[the RPA on parting layers (on PBEsol's orbitals, with r2SCAN+D4's spacing and relaxation)] molybdenum sulfide selenide (Pnma, No. 62): E_exf (RPA) = 20.9 meV Å⁻²
[the RPA on parting layers (on PBEsol's orbitals, with r2SCAN+rVV10's spacing and relaxation)] SrTl₂O₂ (R3̄m, No. 166): E_exf (RPA) = 18.2 meV Å⁻²
[the RPA on parting layers (on PBEsol's orbitals, with r2SCAN+rVV10's spacing and relaxation)] SnP₂S₆ (R3, No. 146): E_exf (RPA) = 14.7 meV Å⁻²
[the RPA on parting layers (on PBEsol's orbitals, with r2SCAN+rVV10's spacing and relaxation)] Lu₂CCl₂ (R3̄m, No. 166): E_exf (RPA) = 11.2 meV Å⁻²